Calculated properties

zinc-blende ZnS(110) slab bearing two intact H2S, one SH and one H for every three surface Zn atoms, band of the S-H stretch of SH bonded to Zn (the lower in wavenumber of 2 such; one mode per cell), cell covering 1.2 square nanometres / rev-vdW-DF2 / average bond length for the stretching mode: 1.364 Å
wurtzite Al0.67Sc0.33N with Gd on 2.08% of the cation sites, stress-free, one quasi-random Al31Sc16GdN48 cell / r2SCAN meta-GGA (remark: the same calculation in r2SCAN+rVV10 missed its lab check) / ε∞ perpendicular to c: 5.04 / extraordinary component of the high-frequency dielectric tensor, E ∥ c: 5.25
Ni in place of one Ta atom 3.3 Å below the Si-terminated TaSi2(10-12) surface / BEEF-vdW on rescaled rev-vdW-DF2 geometries (remark: the same calculation in rev-vdW-DF2 missed its lab check on pure metals) / substitution energy relative to bulk Ta and ferromagnetic bulk Ni: 1.72 eV / solute segregation energy (zero at the corresponding site 4.2 Å deep, negative where this site is more stable): -0.64 eV
amorphous SiO2 with 4.1 OH per nm², etch step (*O)3SiF + Cl2(g) → (*O)2SiClF + *OCl (Cl2 breaking the Si-O back bond), at the Si that starts bonded to F at 1.58, O at 1.60, O at 1.61 and O at 1.63 Å, whose 1.63 Å bond breaks, 1.45 nm² cell / r2SCAN+rVV10 (remark: not checked against measurements; one patch of a glass that a learned potential made; one site of one small amorphous model; the reference surface relaxed to a lower form; the surface is metastable, as it has a lower form) / initial-state adsorption energy Ead (negative for binding): -0.44 eV / energy of reaction (infinitely separated reactants to product): 0.62 eV / product energy relative to the separated reactants at the best site found: 0.09 eV
non-crystalline sp² BN, one Xe atom / r2SCAN+rVV10 (remark: not checked against measurements; the glass is a bond-switching model) / median permeation barrier over 5 cells (highest point on the lowest-barrier path through the glass, relative to the free gas): 4.78 eV / permeation activation energy EP including zero-point energy (highest point of the easiest path across the glass, gas-phase reference, 5-cell median): 4.80 eV / median diffusion activation energy ED (5 cells, maximum along the most favourable pathway through the glass, measured from the most stable site): 4.93 eV / median ZPE-corrected diffusion barrier over 5 cells, from the most stable site to the highest point of the easiest path through the amorphous network: 4.93 eV
aqueous-phase hydrolysis of the Sn-O linkage by water in the Sn(OH)2F-OSn(OH)3 cluster representing SnO2, microsolvated by 3 additional waters, hydrolysis in pure water / r2SCAN-D4/SMD//B3LYP-D4 (remark: this method missed its lab check; includes the metal's uptake of water; the metal may hold too few waters; forms with a further bridge, which can be much lower, were left out) / ΔG(separated reactants → reactant complex) at 25 °C: -120.8 kJ/mol / ΔGTS relative to the free reactants for Sn–O bond scission at 25 °C: -75.8 kJ/mol / Gibbs energy ΔG of the post-reactive complex relative to the reactants at infinite separation (25 °C): -91.1 kJ/mol
gaseous Hf(nPr)Cl3 / PBE0-D3(BJ) / Hf-C bond distance, center to ligand: 2.162 Å / Hf-Cl bond distance, center to ligand: 2.316 Å / IAO net atomic charge on the central hafnium atom: 1.29 e / QTAIM charge on the central Hf: 2.36 e
LuSn2 (Cmcm, No. 63), crystal structure from r2SCAN, cell edges c, a, b in order of increasing length / HSE06 hybrid DFT / a-axis ρ₀λ figure of merit in the constant-mean-free-path approximation: 16.1 ×10⁻¹⁶ Ω m² / b-axis ρ₀λ figure of merit in the constant-mean-free-path approximation: 19.1 ×10⁻¹⁶ Ω m² / ρ₀λ product along c (constant mean free path approximation): 11.6 ×10⁻¹⁶ Ω m² / ρ0λ from the directionally averaged conductivity in the constant-mean-free-path approximation: 15.0 ×10⁻¹⁶ Ω m²
InGaZnO4 (amorphous, low density, 4.75 g/cm³), O atom (bonded to 3 In at 2.08 to 2.12 Å), quenched sample no. 6, free of defects / r2SCAN with semicore states (remark: such values missed their lab check; a learned potential made the glass) / ¹⁷O C_Q: 3.45 MHz
wurtzite Zn0.67Mg0.33O with Al on 8.33% of the cation sites and compensating vacancies on 4.17% of the cation sites, stress-free, one quasi-random Zn26Mg16Al4O48 cell, single domain / DFT-LDA (remark: not checked against measurements) / piezoelectric modulus e33: 1.78 C m⁻² / piezoelectric modulus e31: -0.64 C m⁻² / piezoelectric modulus e15: -0.47 C m⁻² / effective thin-film piezoelectric coefficient e31,f: -1.84 C m⁻²
GaN, As_N-P_N complex, charge 0, atom: As with 4 Ga at 2.24 to 2.27 Å, part of the defect / HSE06 ΔSCF on r2SCAN geometries (remark: such values missed their lab check) / As 3d core-level shift with respect to As_Ga in the +2 charge state: -5.17 eV
bare Ir(111), O atom (bonded to C, and to Ir of the surface) of intact adsorbed EtCOOH, coverage 0.98 per nm² / r2SCAN ΔSCF on r2SCAN+rVV10 geometries (remark: its lab check passed, but had no case like this) / Fermi-referenced O 1s XPS binding energy calibrated to a single measured peak: 532.13 eV
AlN, V_Al-V_N complex, charge +3, spin 3/2, about Cs symmetry, nucleus: N with 3 Al at 1.88 to 1.90 Å, with the most spin, mean of 3 alike / PBEsol on HSE06 geometries (remark: a state with opposed spins is lower; the ground state is unsure) / ¹⁴N isotropic hyperfine coupling constant: 6.50 MHz / nitrogen-14 anisotropic hyperfine parameter (A∥ − a)/2: 11.0 MHz / ¹⁴N quadrupole coupling constant e²qQ/h: 5.07 MHz / Voronoi spin population of the atom: 0.758 electrons
Si(110)-H surface, reaction GeH2(g) + H* → GeH3* (insertion in a surface bond) at a surface Si atom, cell cross-section 1.25 nm² parallel to the surface / ωB97M-V//r2SCAN+rVV10 (remark: not checked against measurements) / activation energy from the adsorbed state: 0.29 eV / apparent activation energy (TS relative to the separated reactants): -0.38 eV / reverse barrier: 1.56 eV
unimolecular decomposition of RuO2F(g) to RuOF(g) and O(g) / PBE0-D3(BJ)//ωB97X-D3(BJ) (remark: not checked against measurements; a ground state's spin is unsure) / bond dissociation energy at 0 K: 4.61 eV
Cu2O (Pn-3m, No. 224), As_O center / r2SCAN with HSE06 band edges (remark: spin-orbit coupling matters here, and is left out; the carriers probably lie mostly on the host's atoms; this method missed its lab check) / (0/-) charge transition level above the VBM: 1.29 eV / (0/-) charge transition level below the CBM: 0.75 eV
(Ga, Ta):ZrO2, antipolar orthorhombic Pbca, Ga/(all cations) = 12.5%, Ta/(all cations) = 12.5%, zero stress, one Zr24Ga4Ta4O64 special quasirandom structure (SQS) / r2SCAN+rVV10 / average Bader charge of Ga: 2.02 e / average Bader charge of Zr: 2.69 e / average Bader charge of Ta: 3.03 e / average Bader charge of O: -1.32 e
clean TiN(100), reaction Mo(cht)(CO)3 → C10H7MoO3* + H* (by C-H scission, on the surface's metal atoms; Mo(cht)(CO)3 = tricarbonyl(cycloheptatriene)molybdenum) at a full inhibitor layer of acetic acid (bound by AcOH → C2H3O2* + ½ H2; 5.6 per nm²), 1.78 nm² supercell, gas pressure 10 Pa / transition-state theory on rev-vdW-DF2//r2SCAN+rVV10 (remark: not checked against measurements; from a constrained structure, not a true saddle; the final products' energy is unknown; with estimated vibrations) / log₁₀ of the net reaction rate per surface site (s⁻¹) at 150 °C, side reactions ignored: -45.8 / log₁₀ of the net reaction rate per surface site (s⁻¹) at 250 °C, side reactions ignored: -37.7 / log₁₀ of the net reaction rate per surface site (s⁻¹) at 350 °C, side reactions ignored: -32.1
organosilicate glass (SiCOH) with CH3/Si = 1 (Si22C22O33H66 model), reaction Si-CH3 + NH3 → Si-NH2 + CH4 of one molecule with one Si-CH3 bond, a single 1.84 Å bond, picked for its low TS energy, between the attacked Si (bound to 3 O, 1 C) and the leaving C (bound to 3 H, 1 Si, angles to the bond 110°, 111°, 113°) / PBE0-D3(BJ) on r2SCAN+rVV10 geometries (remark: the glass is a bond-switching model) / theoretical zone-center band gap of the bare supercell before adding the molecule: 7.66 eV / theoretical cell bandgap at the Γ point with the molecule adjacent, prior to reaction: 6.80 eV / theoretical Γ-point band gap of the cell at the transition state: 5.38 eV / theoretical Eg(Γ) of the product cell: 7.03 eV
one Au atom on free-standing monolayer 1H-MoS2 with a 21.8° tilt boundary of pentagons and heptagons, with Mo-Mo bonds, where it lands / r2SCAN+rVV10 (remark: this method missed its lab check) / vertical distance from the sheet midplane: 2.34 Å
amorphous 2:1:1 indium-gallium-zinc oxide, O atom (bonded to 1 In, 1 Ga and 1 Zn at 1.81 to 2.04 Å), quenched sample no. 5, free of defects / HSE06 on r2SCAN geometries (remark: such values missed their lab check; a learned potential made the glass) / ¹⁷O C_Q: 4.15 MHz
initially unpassivated palladium (111) surface with hydrogen adsorbed to an areal density of 1.3 atoms/nm², reaction 1/2 H2(g) → H(surface), simulation cell with a 0.79 nm² cross-section parallel to the surface / r2SCAN+rVV10 (remark: this method missed its lab check; its electronic state is in doubt; r2SCAN+rVV10's magnetism here may be an artefact) / average reaction energy from zero to this coverage: -0.64 eV
Al(CH3CH(CH2)CH3)F adspecies on (110)-oriented NiAl ending in a mixed Al/Ni layer / RPBE//rev-vdW-DF2 (remark: the same calculation in rev-vdW-DF2 missed its lab check) / formation energy ΔEf with respect to solid aluminum and gaseous CH4, HF and H2: 1.11 eV
single Ru adatom on Cu(111) with Ta in a quarter of its top layer / r2SCAN+rVV10 (remark: the added element's arrangement is assumed) / shortest distance to an Cu atom at the transition state of the lowest-barrier hop: 2.33 Å / adatom z coordinate at the saddle point of the easiest hop, with the clean surface's topmost atom at z = 0: 1.49 Å / QTAIM (Bader) charge at the saddle point of the lowest-barrier hop: -0.45 e / magnitude of the Hirshfeld atomic spin population N↑ − N↓ of the adatom at the easiest hop's saddle point: 1.13 μ_B